CaGa₂Si₂O₈ (#2), gap: HSE06, wavelength: 589, thickness: 500 | an independent-particle absorption spectrum (r2SCAN+rVV10, shifted to HSE06's gap) | theoretical optical absorption edge minus bandgap: 0.57 eV | optical constant n at 589 nm: 1.64 | optical birefringence at 589 nm: 0.026
ordered Mg₀.₅Hg₀.₂₅Cd₀.₂₅S (#121) | an independent-particle absorption spectrum (r2SCAN+rVV10, shifted to HSE06's gap) | theoretical optical absorption edge minus bandgap: 0.03 eV | optical birefringence at 589 nm: 0.012 | optical constant n at 589 nm: 2.36
t-ZrO₂, gap: own, wavelength: 589, thickness: 500 | r2SCAN+rVV10 | theoretical optical absorption edge minus bandgap: 0.11 eV | theoretical Kane parameter Ep for the transition across the lowest direct bandgap: 4.71 eV | optical constant n at 589 nm: 2.33 | optical birefringence at 589 nm: 0.123 [measured: ZrO2 (phase not stated): size of the birefringence 0.07; ZrO2 (tetragonal, P42/nmc): refractive index 2.05 (film, visible region, approximate)]
Ca5Al2Sb6 (Pbam) | an independent-particle absorption spectrum (r2SCAN+rVV10, shifted to HSE06's gap) | theoretical optical absorption edge minus bandgap: 0.44 eV | optical birefringence at 589 nm: 0.050 | optical constant n at 589 nm: 3.96
ordered MoTe₁.₅Se₀.₅ (#156) | an independent-particle absorption spectrum (r2SCAN, shifted to HSE06's gap) | theoretical optical absorption edge minus bandgap: 0.55 eV | optical birefringence at 589 nm: 1.349 | optical constant n at 589 nm: 5.13
Fe₉O₁₀ (#2) | r2SCAN+U | theoretical optical absorption edge minus bandgap: 0.13 eV | optical birefringence at 589 nm: 0.599 | optical constant n at 589 nm: 2.23
Al₂SiTe (#122) | an independent-particle absorption spectrum (r2SCAN+rVV10, shifted to HSE06's gap) | theoretical optical absorption edge minus bandgap: 0.95 eV | optical birefringence at 589 nm: 0.009 | optical constant n at 589 nm: 3.50
α-Zn₂V₂O₇, gap: HSE06, wavelength: 589, thickness: 500 | an independent-particle absorption spectrum (r2SCAN+rVV10, shifted to HSE06's gap) | theoretical optical absorption edge minus bandgap: 0.15 eV | optical constant n at 589 nm: 2.14 | optical birefringence at 589 nm: 0.144
orthorhombic CaTiO₃ (#62) | an independent-particle absorption spectrum (r2SCAN, shifted to HSE06's gap) | theoretical optical absorption edge minus bandgap: 0.04 eV | optical birefringence at 589 nm: 0.005 | optical constant n at 589 nm: 2.31 [measured: size of the birefringence 0.017 (perovskite, at 589 nm), refractive index 2.34 (perovskite, at 589 nm)]
Zr3O3N2 (Cmcm) | an independent-particle absorption spectrum (r2SCAN+rVV10, shifted to HSE06's gap) | theoretical optical absorption edge minus bandgap: 0.14 eV | optical birefringence at 589 nm: 0.189 | optical constant n at 589 nm: 2.33
Tl3F5 (Pnma), gap: G0W0, wavelength: 589, thickness: 500 | an independent-particle absorption spectrum (r2SCAN, shifted to G0W0's gap) | theoretical optical absorption edge minus bandgap: 0.34 eV | optical constant n at 589 nm: 1.82 | optical birefringence at 589 nm: 0.011
pyrochlore Y₂Hf₂O₇, gap: own, wavelength: 589, thickness: 500 | an independent-particle absorption spectrum (r2SCAN, shifted to PBE0's gap) | theoretical optical absorption edge minus bandgap: 0.90 eV | optical constant n at 589 nm: 1.96 | optical birefringence at 589 nm: 0.000
chalcopyrite LiGaTe₂, gap: HSE06, wavelength: 589, thickness: 500 | an independent-particle absorption spectrum (r2SCAN, shifted to HSE06's gap) | theoretical optical absorption edge minus bandgap: 0.15 eV | optical constant n at 589 nm: 2.88 | optical birefringence at 589 nm: 0.072
Cu2BeGeSe4 (I-42m) | an independent-particle absorption spectrum (r2SCAN, shifted to HSE06's gap) | theoretical optical absorption edge minus bandgap: 0.05 eV
α-PbO2-type MgH₂ | an independent-particle absorption spectrum (r2SCAN, shifted to HSE06's gap) | theoretical optical absorption edge minus bandgap: 0.75 eV | optical birefringence at 589 nm: 0.019 | optical constant n at 589 nm: 1.92 [measured: MgH2 (P42/mnm): refractive index 1.96 (at 589 nm, greatest principal value)]
brookite TiO2 (Pbca) | an independent-particle absorption spectrum (r2SCAN, shifted to HSE06's gap) | theoretical optical absorption edge minus bandgap: 0.40 eV | optical birefringence at 589 nm: 0.091 | optical constant n at 589 nm: 2.46 [measured: size of the birefringence 0.12 (brookite), refractive index 2.6 (brookite, at 589 nm, single value)]
Ag₂HgSiTe₄ (#121) | an independent-particle absorption spectrum (r2SCAN+rVV10, shifted to HSE06's gap) | theoretical optical absorption edge minus bandgap: 0.04 eV | optical birefringence at 589 nm: 0.547 | optical constant n at 589 nm: 3.48
orthorhombic ZnSiN₂ (#33) | an independent-particle absorption spectrum (r2SCAN, shifted to HSE06's gap) | theoretical optical absorption edge minus bandgap: 0.42 eV | optical birefringence at 589 nm: 0.033 | optical constant n at 589 nm: 2.14 [measured: ZnSiN2 (Pna21): refractive index 2.205 (film, at 676.4 nm, along c, TE max guided mode, assumed to be n_z)]
CdBe4Te5 (I-4), gap: HSE06, wavelength: 589, thickness: 500 | an independent-particle absorption spectrum (r2SCAN, shifted to HSE06's gap) | theoretical optical absorption edge minus bandgap: 0.63 eV | optical constant n at 589 nm: 2.83 | optical birefringence at 589 nm: 0.017
AlTa2O6 (P42/mnm), gap: HSE06, wavelength: 589, thickness: 500 | an independent-particle absorption spectrum (r2SCAN, shifted to HSE06's gap) | theoretical optical absorption edge minus bandgap: 0.07 eV | optical constant n at 589 nm: 1.89 | optical birefringence at 589 nm: 0.144
Hg₂CdTe₂S (#36) | an independent-particle absorption spectrum (r2SCAN, shifted to HSE06's gap) | theoretical optical absorption edge minus bandgap: 0.06 eV | optical birefringence at 589 nm: 0.035 | optical constant n at 589 nm: 3.12
AgMgInSe3 (Cm) | an independent-particle absorption spectrum (r2SCAN, shifted to HSE06's gap) | theoretical optical absorption edge minus bandgap: 0.19 eV | optical birefringence at 589 nm: 0.152 | optical constant n at 589 nm: 2.71
α-cristobalite GeO2 (P41212) | an independent-particle absorption spectrum (r2SCAN, shifted to HSE06's gap) | theoretical optical absorption edge minus bandgap: 0.45 eV | optical birefringence at 589 nm: 0.032 | optical constant n at 589 nm: 1.66 [measured: GeO2 (hexagonal, P3121): size of the birefringence 0.04; GeO2 (quartz, P3121): refractive index 1.735]
Mn5O8 (C2/m), gap: HSE06, wavelength: 193, thickness: 500 | an independent-particle absorption spectrum (r2SCAN+U, shifted to HSE06's gap) | theoretical optical absorption edge minus bandgap: 0.03 eV | optical constant n at 193 nm: 1.63 | optical birefringence at 193 nm: 0.061